Calculated properties

[HSE] cubic La2O3, point defect C_O: (1-/2-) defect level above the top of the valence band = 3.73 eV, (1-/2-) defect level below the bottom of the conduction band = 1.21 eV
[r²SCAN+rVV10 with HSE06 band edges] monoclinic I2O11S2 (space group P21/c), point defect Li_i (remark: further charges may be stable): (1+/0) defect level above the top of the valence band = 3.42 eV, (1+/0) defect level below the bottom of the conduction band = 0.91 eV
[r²SCAN with HSE06 band edges] titanite-type CaGe2O5 (space group C2/c), point defect Eu_Ca: (1+/0) defect level above the top of the valence band = 3.10 eV, (1+/0) defect level below the bottom of the conduction band = 1.53 eV
[DD-RSH-CAM] monoclinic MoO7TeZn2 (space group P21), point defect Vac_O, Wyckoff site 2a, x = 0.25, y = 0.99, z = 0.05 (remark: further charges may be stable): (2+/0) defect level above the top of the valence band = 3.68 eV, (2+/0) defect level below the bottom of the conduction band = 2.49 eV, (0/2-) defect level above the top of the valence band = 5.66 eV, (0/2-) defect level below the bottom of the conduction band = 0.50 eV
[r²SCAN+rVV10 with HSE06 band edges] cubic Cl6PtRb2 (space group Fm-3m), point defect S_Cl: (1+/0) defect level above the top of the valence band = 1.03 eV, (1+/0) defect level below the bottom of the conduction band = 2.12 eV, (0/1-) defect level above the top of the valence band = 2.89 eV, (0/1-) defect level below the bottom of the conduction band = 0.27 eV
[r²SCAN with HSE06 band edges] triclinic Nb3O24Sc11 (space group P1), point defect N_O, Wyckoff site 1a, x = 0.59, y = 0.66, z = 0.62: (3+/2+) defect level above the top of the valence band = 1.30 eV, (3+/2+) defect level below the bottom of the conduction band = 3.50 eV
[HSE] carlfriesite (CaO8Te3), point defect Cl_O, Wyckoff position 8f (0.1, 0.24, 0.12): (1+/1-) defect level above the top of the valence band = 2.41 eV, (1+/1-) defect level below the bottom of the conduction band = 1.28 eV
[HSE] Cd2GeSiAs4 (space group I-4), Li on Cd's site, site 2c at 0 0.5 0.25: (0/1-) defect level above the top of the valence band = 0.02 eV, (0/1-) defect level below the bottom of the conduction band = 0.99 eV
[r²SCAN with HSE06 band edges] hexagonal BBaF2GaO3 (space group P63/m), point defect Si_Ga: (1+/0) defect level above the top of the valence band = 6.16 eV, (1+/0) defect level below the bottom of the conduction band = 1.05 eV
[r²SCAN with HSE06 band edges] orthorhombic CuMgP (space group Pnma), point defect Vac_Cu: (0/1-) defect level above the top of the valence band = 0.01 eV, (0/1-) defect level below the bottom of the conduction band = 0.48 eV
[r²SCAN with HSE06 band edges] Cu6As4S9 (space group P1), Er on Cu's site, site 1a at 0.85 0.94 0.61 (remark: further charges may be stable; 4f levels left out): (2+/0) defect level above the top of the valence band = 0.35 eV, (2+/0) defect level below the bottom of the conduction band = 0.76 eV
[DD-RSH-CAM] MgGa2O4 (space group P4122), Li on Mg's site: (1+/0) defect level above the top of the valence band = 1.80 eV, (1+/0) defect level below the bottom of the conduction band = 4.56 eV, (0/1-) defect level above the top of the valence band = 2.31 eV, (0/1-) defect level below the bottom of the conduction band = 4.06 eV